Compound; Symmetry; Theory; Remark; Highest phonon wavenumber at q = 0 (without LO–TO splitting) [cm^-1]
TiSi2; Fm-3m; SevenNet-l3i5 (machine-learned potential); without LO-TO splitting; 314